HISS gives V_O near the a-HfO2/a-SiO2 interface, model 2 (1.0 Å into the a-HfO2 from interface 1) (remark: one site in one model; shallow levels aren't counted; a lower structure may be missing) a stable charge with the Fermi level at the VBM of amorphous HfO2 of 2 e and a stable charge with the Fermi level at the CBM of amorphous HfO2 of 0.00 e.